Computed values

the RPA on formation and cohesion (on r2SCAN's orbitals) gives monoclinic ordered Ga₀.₇₅Al₀.₂₅N (space group Pm, #6) a cohesive energy by the RPA of 4.69 eV per atom and a formation energy by the RPA of -0.88 eV per atom.
r2SCAN+rVV10 predicts that Bi10Se3 (space group R-3m) has a volume of 33.0 Å³/atom.
r²SCAN gives orthorhombic MnFeO(PO₄) (space group Pnma, #62) a volume of 11.3 Å³/atom.
G0W0 from r2SCAN (with r2SCAN's spin-orbit coupling added) gives Ga2Si2O7 (space group C2/c) a calculated least direct gap by G0W0 with spin-orbit coupling of 7.25 eV and a calculated excess of the least direct gap over the band gap by G0W0 with spin-orbit coupling of 0.00 eV.